compound, case, theory, remark, "minimum segregation energy over all sites, relative to an interstitial site in bulk Cu (negative if bound) [eV]"
B at the Cu(111)/TiN(111) coincidence interface with Ti-terminated TiN, "solute coverage 1 atom per 0.66 nm², 4:3 coincidence cell, 30° rotation, TiN strained -2.4% and -2.4%", RPBE, "not checked against measurements; an idealized interface, with no sites tried inside the TiN", -1.25
hydrogen at the coincidence-lattice interface between Cu(111) and the N-terminated (000-1) face of wurtzite-structure AlN, "solute coverage 1 atom per 0.72 nm², 13:9 coincidence cell, 13.9° rotation, AlN strained -2.2% and -2.2%", DFT (r2SCAN), "not checked against measurements; an idealized interface, with no sites tried inside the AlN; the cell's two interfaces act on each other across the thin layer", -1.05
H at the coincidence interface of Cu(111) with Mo(110), "one solute atom per 1.11 nm², matched at 10:8 surface cells, rotated by 5.3°, Mo strained by 0.3% and -1.7%", RPBE, "not checked against measurements; an idealized interface, with no sites tried inside the Mo", -0.45